{"compound": "cubic HfIrCuIn", "space_group": "#216", "method": "DFT-HSE06", "mean density of states in a window of roughly ±0.2 eV centred on E_F [states/eV per atom]": 0.478, "average electron speed at the Fermi level [10⁵ m/s]": 5.519}
{"compound": "hexagonal RhAl3", "space_group": "#194", "method": "DFT (LDA)", "mean density of states in a window of roughly ±0.2 eV centred on E_F [states/eV per atom]": 0.215}
{"compound": "hexagonal Nb4Ag3", "space_group": "#191", "system": "cell parameters taken from Nb4Cu3", "method": "DFT-PBEsol", "mean density of states in a window of roughly ±0.2 eV centred on E_F [states/eV per atom]": 0.853, "Hill shear modulus [GPa]": 98.60, "polycrystalline Young's modulus (Hill) [GPa]": 268.9, "c11 [GPa]": 504.6, "c12 [GPa]": 315.7, "c13 [GPa]": 199.8}
{"compound": "orthorhombic Si2Te", "space_group": "#63", "method": "mBEEF", "mean density of states in a window of roughly ±0.2 eV centred on E_F [states/eV per atom]": 0.048}
{"compound": "Pb2MnMoO6", "space_group": "I4/m", "method": "vdW-DF-cx", "mean density of states in a window of roughly ±0.2 eV centred on E_F [states/eV per atom]": 0.268, "spin polarization near the Fermi level [%]": -67.25}
{"compound": "cubic CmSe2", "space_group": "#225", "method": "DFT-HSE06", "mean density of states in a window of roughly ±0.2 eV centred on E_F [states/eV per atom]": 0.399, "spin polarization near the Fermi level [%]": 51.77, "largest single-site spin moment (m_max) [μB]": 6.707}
{"compound": "RuCu5", "space_group": "P4/mmm", "method": "DFT-PBEsol", "mean density of states in a window of roughly ±0.2 eV centred on E_F [states/eV per atom]": 0.619, "Hill shear modulus [GPa]": 64.48, "polycrystalline Young's modulus (Hill) [GPa]": 173.9, "c11 [GPa]": 273.7, "c12 [GPa]": 155.0, "c13 [GPa]": 162.4}
{"compound": "trigonal LaPtAlO6", "space_group": "#149", "system": "(10-10) in-plane biaxial strain of -2%", "method": "BLYP", "mean density of states in a window of roughly ±0.2 eV centred on E_F [states/eV per atom]": 0.905, "E_strain [meV per atom]": 6.331, "average in-plane stress (tensile positive) [GPa]": -3.794}